* gas-phase reaction Hf(CH3O)(MeCp)2(CH3) + Si(NH2)4 → Hf(NHSi(NH2)3)(CH3O)(MeCp)2 + CH4, second reactant: a molecular model of an amino group; surface modeled: silicon nitride: ωB97M-V//ωB97X-D3(BJ) Eckart-barrier tunneling enhancement factor at the highest saddle point at 100 °C 3.8, Eckart-barrier tunneling enhancement factor at the highest saddle point at 200 °C 2.1, Eckart-barrier tunneling enhancement factor at the highest saddle point at 300 °C 1.7, Eckart-barrier tunneling enhancement factor at the highest saddle point at 400 °C 1.4
* the aqueous equilibrium [TiO(H2O)5]²⁺ + C5H8O2 ⇌ [Ti(C5H7O2)(OH)(H2O)3]²⁺ + 2 H2O, ligand, in any protonation state: acetylacetonate: ωB97M-V/SMD//B3LYP-D4 with no outer waters (remark: not checked against measurements, and ωB97M-V/SMD's mean absolute error on binding constants is 8.1 log units) log10(K_eq) at T = 25 °C 1.8, standard free energy of reaction (ΔG°_r, 25 °C) -10.5 kJ mol⁻¹
* bare RuAl(110), surface Ru atom (bonded to 6 Al and 4 Ru, and to 2 C of the adsorbate; 0.2 Å above the adsorbate-free surface's top heavy atom) beside intact adsorbed hexafluoroacetylacetone (enol), coverage 1.00 per nm²: r2SCAN on r2SCAN+rVV10 geometries ground-state QTAIM charge of Ru -1.39 e, Bader charge on Ru in the core-hole state, including the charge of the hole -1.34 e
* O(2×2)/Ru(0001) surface with hcp-site O at 1/4 ML coverage, Br atom (in Br2Si; bonded to Si, and to Ru of the surface) of reacted SiBr4 (split into Br2Si (on O and Ru) and 2 × Br (on Ru)), coverage 0.99 × 10¹⁴ cm⁻²: RPBE ΔSCF on r2SCAN+rVV10 geometries (remark: its lab check passed, but had no case like this; other products may be lower) Br 3d5/2 core-level binding energy (CLBE, Fermi-level reference, aligned to one measured peak) 68.98 eV
* Ca2InN (#63), r2SCAN-optimized geometry with lattice parameters a < c < b: r2SCAN meta-GGA Sharvin conductance per unit area through the (111) plane 0.313 ×10¹⁵ S/m²
* 4H-carborundum (#186), P–N complex (P_{C}–N_{C}), 4H polytype, charge +1, spin 1/2, on the hexagonal site of C and the hexagonal site of C, about C1 symmetry, nucleus: C with 4 Si at 1.87 to 1.89 Å, 3.26 Å from the atom with the most spin: PBEsol on HSE06 geometries (remark: sensitive to the k-mesh; rough, as it's sensitive to the k-mesh) isotropic ¹³C hyperfine coupling constant 23.6 MHz, dipolar part of the ¹³C hyperfine interaction, (A∥ − A_iso)/2 1.49 MHz
* gaseous WO(OH)2⁻, doublet, anion of: dihydroxooxotungsten: ωB97X-D3(BJ) zero-point vibrational energy (ZPVE) 0.761 eV, ω_min (harmonic) 157 cm-1, highest harmonic frequency 3785 cm-1
* Si(111), with one CH3 on each top Si atom, etch step (*Si)3Si(CH3) + H2O(g) + H2O(g) → (*Si)3Si(OH) + CH4(g) + H2O(g) (H2O replacing CH3, with a second H2O as the proton's relay), 1.15 nm² cell: r2SCAN+rVV10 (remark: its k-points omit Γ, so the gap may be too wide) pre-reaction highest occupied energy level of the slab with respect to vacuum -4.10 eV, slab conduction band minimum (CBM) including surface states, relative to vacuum, before reaction -2.71 eV, highest occupied energy level of the slab relative to vacuum after the reaction step and removal of any gaseous product -4.15 eV
* BH3/NiSi(010) adsorption system, bare substrate, Pnma axes with b < a and b < c, not dissociated, surface concentration 0.89E14 cm-2: RPBE (remark: the thin slab distorts; the surface is metastable, as it has a lower form) min. d(B–Ni), adsorbate B to surface Ni 2.16 angstrom
* transition state in the aqueous cleavage of the Al-N bond of Al(OH)2(H2O)-NHAl(OH)2(H2O) (a cluster model of AlN) by water, 3 further explicit waters, in pure water, hydrolysis; at this point: Al-N breaks: B3LYP-D4/C-PCM Al-N bond distance (bond to the leaving group) 3.114 angstrom, imaginary-mode frequency ν_i (magnitude) 82 cm-1
* product complex of the gas-phase protolysis Rh(C2H4)2Cp + CH3OH → Rh(C2H4)2(CH3O) + CpH, S = 0: PBE0-D3(BJ)//ωB97X-D3(BJ) (remark: not checked against measurements) ΔH_298 with respect to the isolated reactants 99.4 kJ mol⁻¹
* wurtzite gallium(III) nitride (#186), Rh interstitial defect, charge-state-specific ground-state geometry: HSE06 hybrid DFT (remark: not checked against measurements) charge-state transition level (+/0) referenced to the VBM 1.98 eV, ∂(ε(+1/0) − E_VBM)/∂P 21 meV/GPa, pressure coefficient of E_C − ε(+1/0) 17 meV/GPa
* amorphous InGaZnO4 (cooled at 3 K/ps), In atom (bonded to 6 O; 3.96 Å from the defect) at an O vacancy (charge +2; the missing O was bonded to 3 In; nearest metals In at 2.3 Å, In at 2.6 Å, In at 2.7 Å, Ga at 2.8 Å and Ga at 3.1 Å): r2SCAN meta-GGA (remark: such values missed their lab check, which had only other elements; a learned potential made the glass) C_Q (e²qQ/h) of ¹¹⁵In 288 MHz, asymmetry η_Q of the quadrupole coupling tensor 0.18
* Al3Sc (scandium trialuminide), open ledge with line direction [11-2] on the (111)-oriented surface, L12 structure, unreconstructed, one layer high, from the vicinal (243) surface with terraces 8.6 Å wide, lowest-energy edge termination in PBEsol at midway chemical potentials, whose least coordinated atom is Sc with 6 neighbours, with 0.33 more Sc atoms per period than the crystal and its terraces would have: LDA on rescaled PBEsol geometries (remark: the same calculation in r2SCAN+rVV10 missed its lab check) step-edge formation energy per repeat (Δμ at the centre of the window between the elemental limits) 1272 meV, ledge energy per unit length at the centre of the chemical potential window set by the pure elements 128.6 meV/Å, E_step per period (Al-rich, μ_Al = μ of pure Al) 1604 meV, E_step per period (Sc-rich, μ_Sc = μ of pure Sc) 940 meV
* amorphous Zn2SiO4, reaction Zn-O + H2O → Zn-OH + H-O of one molecule with one Zn-O bond, at one 2.07 Å bond picked as typical, with the attacked Zn bonded to 5 O, and the leaving O to 1 Si and 3 Zn at angles of 96°, 117° and 121° to the bond, before the molecule comes: r2SCAN+rVV10 (remark: a learned potential made the glass) net Bader charge of the zinc atom under attack 1.36 e, Bader effective charge of the departing O atom -1.48 e
* β-trisilicon tetranitride (#176), H–C complex (H_{i}–C_{Si}), charge +1, C1 symmetry, local vibrational mode: the 4th highest of 5, shared by the defect's C and H: r2SCAN meta-GGA proportion of the vibrational mode's kinetic energy localised on the carbon of the defect 0.37, proportion of the vibrational mode's kinetic energy localised on the hydrogen of the defect 0.24, fraction of the mode's kinetic energy on one N atom 1.00 Å from the defect H atom 0.10, fraction of the mode's kinetic energy on one N atom 1.40 Å from the defect C atom 0.07, fraction of the mode's kinetic energy on one N atom 1.37 Å from the defect C atom 0.05, fraction of the mode's kinetic energy on one N atom 1.41 Å from the defect C atom 0.04
* diamond (carbon), Ge–vacancy pair (V_{C}–Ge_{C}), charge-state-specific ground-state geometry: HSE06 hybrid DFT charge-state transition level (0/-) referenced to the VBM 1.94 eV, ∂(ε(0/-1) − E_VBM)/∂P 1 meV/GPa, pressure coefficient of E_C − ε(0/-1) 4 meV/GPa
* w-AlN:Sc with Sc at 16.7% of cation sites, (0001) film, +3% biaxial strain, one Al40Sc8N48 SQS, single-domain: DFT-LDA (remark: not checked against measurements) d33,f (clamped film, out-of-plane) 17.72 pm/V
* tellurium-doped HfO2 in the polar Pca2_1 phase, Te on 3.12% of cation sites, zero external stress, random alloy modelled by one Hf31TeO64 SQS: r2SCAN+rVV10 (remark: not checked against measurements) average ion-clamped dielectric constant ε_∞ 4.81
* V_O near the a-ZrO2/a-SiO2 interface, 5.6 Å into the amorphous ZrO2 from interface 1, total charge +1, reaction: H in the O vacancy → the vacancy + H on a nearby anion: HSE06 hybrid DFT (remark: one path at one site in one model; not checked against measurements) forward activation energy 2.66 eV
* P-substituted SiGe (F-43m, 0.926% P occupancy on the Si site, 2.2×10²⁰ cm⁻³), ordered alloy, neutral dopants in a periodic supercell, undoped r2SCAN lattice parameters, without SOC: LAK on r2SCAN geometries (remark: not checked against measurements) E_F relative to the CB edge (undoped host, equal number of excess electrons, jellium countercharge) 0.103 eV
* clean α-Al2O3(0001) surface, surface O atom (bonded to 3 Al, and to W of the adsorbate; 0.1 Å above the adsorbate-free surface's top heavy atom) beside intact adsorbed W(NtBu)2(NMe2)2, coverage 0.73 × 10¹⁴ cm⁻²: r2SCAN on r2SCAN+rVV10 geometries ground-state QTAIM charge of O -1.59 e, Bader charge on O in the core-hole state, including the charge of the hole -0.94 e
* rock salt titanium mononitride, vacancy–Nb complex (V_{Ti}–Nb_{Ti}), in the lowest-energy configuration along its migration path: r2SCAN meta-GGA (remark: not checked against measurements) relaxation volume -0.5 Å3
* Ag(111) substrate with a pseudomorphic Au coating: r2SCAN+rVV10 (remark: this method missed its lab check on wetting) ΔE_f (ML 1) per atom vs. unstrained bulk metal, negative for wetting -0.15 eV, layer 2 addition energy per atom, relative to the equilibrium bulk metal 0.05 eV, layer 3 addition energy per atom, relative to the equilibrium bulk metal 0.05 eV, Δγ for the first monolayer, bulk-metal reference -0.35 J/m2, first-layer binding energy per atom with respect to isolated gas-phase atoms (positive if bound) 3.97 eV, overlayer-to-subsurface energy difference per atom, E_sub − E_surf, for the first ML capped by one substrate layer 0.05 eV